{"formula": "orthorhombic TiHf2O5", "sg": "Cmc21", "case": "at 4 GPa", "xc": "r2SCAN", "lattice constant a [Å]": 3.951, "unit cell dimension b [Å]": 10.40, "c-axis length [Å]": 10.38, "D_calc [g/cm3]": 7.555, "⟨d_NN⟩ [Å]": 2.036, "minimum first-shell coordination distance d_min of Hf [Å]": 1.989}
{"formula": "tetragonal InVHf2", "sg": "P4/mmm", "case": "+1% biaxial strain in the (001) plane", "xc": "r2SCAN", "lattice constant a [Å]": 3.422, "c-axis length [Å]": 6.748, "D_calc [g/cm3]": 10.99, "⟨d_NN⟩ [Å]": 2.901, "minimum first-shell coordination distance d_min of Hf [Å]": 2.848, "maximum first-shell bond length around hafnium [Å]": 3.422}